First-principles data

Compound; Space group; System; Method; Result
La16OTe31; Cm; -; r2SCAN meta-GGA; bulk modulus B 47 GPa
LaAl3O6; C2/c; (10-1) surface; r²SCAN+rVV10; "semilocal EA 2.44 eV; semilocal IP 7.06 eV"
ordered Hg0.5Cd0.5O (11-1) surface; C2/m; -; r²SCAN+rVV10; "semilocal IP 5.40 eV; semilocal EA 4.29 eV"
BeHgGe2As4; I-4; -; HSE06 hybrid DFT; computed direct gap Eg^dir 0.89 eV
Au7Cu11Si2 (001) surface; C2; -; the study of adsorption in BEEF-vdW (on RPBE's structures); "BEEF-vdW ensemble uncertainty in the H adsorption energy 0.11 eV; BEEF-vdW ensemble uncertainty in the O adsorption energy 0.33 eV; BEEF-vdW ensemble standard deviation of E_ads(H) − E_ads(O) 0.36 eV"
gamma-Ca2O4Si (100) surface; Pnma; -; r²SCAN+rVV10; "semilocal IP 4.77 eV; semilocal EA 0.02 eV"
Au4OsPd11Sn16 (20-21) surface; P-3m1; -; r2SCAN meta-GGA; specific surface energy 1.0 J/m2
Li3CuAl2O4F2; P-3m1; -; r2SCAN meta-GGA; V/N 9 Å3/atom